Compound  Case  Method  Remark  Result
additional B atom in a-Ta2N  in one cell, at the highest saddle of the easiest endless path, with nearby atoms N 1.55, Ta 2.19, Ta 2.20, Ta 2.31, Ta 2.33, Ta 2.34, Ta 2.77 Å away, without zero-point energy  DFT (r2SCAN)  not checked against measurements; an unconverged hop may be higher; for H in metallic glasses such barriers are mostly above the measured ones; a learned potential made the glass  activation energy of permeation (per atom, from α-rhombohedral B) 1.67 eV; activation energy of diffusion 2.78 eV
an extra C atom in amorphous Ta2N  in one cell, at the highest saddle of the easiest endless path, with nearby atoms Ta 2.01, Ta 2.02, Ta 2.21, Ta 2.25, Ta 2.51 Å away, without zero-point energy  RPBE on rescaled r²SCAN geometries  not checked against measurements; for H in metallic glasses such barriers are mostly above the measured ones; a learned potential made the glass  activation energy of permeation (per atom, from diamond) 0.85 eV; activation energy of diffusion 2.41 eV